According to N12, a neutral phosphorus-site vacancy (v_P) in MnVP2O8F2 (P-1, #2) (pure-element reservoirs, 28-atom supercell) (remark: doubtful: it includes the strain energy of another functional's geometry) has a formation energy of 10.6 eV.
According to r2SCAN+SOC, a neutral rhodium antisite on the molybdenum site (RhMo) in MoRh2 (Cmcm, #63) (36-site supercell, μ_Rh at the Rh-rich limit) (remark: doubtful: it includes the strain energy of another functional's geometry) has a formation energy of -0.4 eV.
At the PET-OMat-S+D3(BJ) (machine-learned potential) level, a neutral Zn-on-Sn antisite in Cu2ZnSnO4 (C2/m) (32-atom cell, from the pure elements) shows a formation energy of 1.9 eV.
At the HSE06 hybrid DFT level, a neutral nickel-site vacancy (VNi) in SrNi2Si2N (I4/mmm, #139) (pure-element reservoirs, 30-atom supercell) (remark: doubtful: it includes the strain energy of another functional's geometry) shows a formation energy of 2.1 eV.
According to PET-OMAD-S (machine-learned potential), a neutral nitrogen interstitial defect (N_i) in RuRhAl12 (Amm2, #38) (pure-element reservoirs, 28-atom supercell) (remark: doubtful) has a formation energy of -1.6 eV.
At the r2SCAN+rVV10 level, a neutral sulfur-site vacancy (VS) (site 2 of 5) in ordered HfS1.25Se0.5Te0.25 (Cm, #8) (pure-element reservoirs, 24-atom supercell) shows a formation energy of 4.8 eV.
At the r2SCAN+rVV10 level, a neutral platinum antisite on the aluminum site (PtAl) in PtPd2Al (Fmmm, #69) (pure-element reservoirs, 32-atom supercell) shows a formation energy of 3.3 eV.
According to vdW-DF3-opt1, a neutral lithium interstitial defect (Li_i) in ordered In0.25Ga0.75P0.5As0.5 (Amm2, #38) (pure-element reservoirs, 32-atom supercell) (remark: doubtful: it includes the strain energy of another functional's geometry) has a formation energy of 0.1 eV.
At the HSE06 hybrid DFT level, the neutral tin self-interstitial (Sn_i) in SnGe2Si9 (Cm, #8) (pure-element reservoirs, 36-atom supercell) (remark: doubtful: it includes the strain energy of another functional's geometry) shows a formation energy of 4.3 eV.
At the GGA-PBEsol level, a neutral B vacancy (site 2 of 3) in URuB4 (Cmmm) (24-atom cell, from the pure elements) shows a formation energy of 2.5 eV.
According to PET-MAD-S 1.6 (machine-learned potential), a neutral hydrogen interstitial defect (H_i) in ScCu9In2 (C2/m, #12) (pure-element reservoirs, 36-atom supercell) has a formation energy of 0.1 eV.
At the GGA-PBEsol level, a neutral Ga-on-Al antisite (site 2 of 2) in Ga3AlAs4 (R3m) (48-atom cell, from the pure elements) shows a formation energy of 0.2 eV.